Computed values

formula, system, theory, remark, result
interstitial C atom at the Σ11 (113)[1-10] symmetric tilt boundary of fluorite-structured NiSi2, one solute per 0.72 nm² of boundary area, RPBE, not checked against measurements, "Rice-Wang ΔW_sep per solute, most favorable free-surface site on either side of the fracture (< 0 embrittling) -0.07 eV"
FSG dielectric (SiOF) with [F] = 7 at.% (Si36F8O68), "reaction Si-O + HCl → Si-Cl + H-O of one molecule with one Si-O bond, at one 1.59 Å bond picked as typical, with the attacked Si bonded to 1 F and 3 O, and the leaving O to 2 Si at an angle of 153° to the bond", rev-vdW-DF2 on r²SCAN+rVV10 geometries, the same calculation in r2SCAN+rVV10 missed its lab check on reaction energies; the glass is a bond-switching model; the attacked bond doesn't fully break, reaction energy relative to the gas-phase molecule and the pristine glass (negative = exothermic) 0.98 eV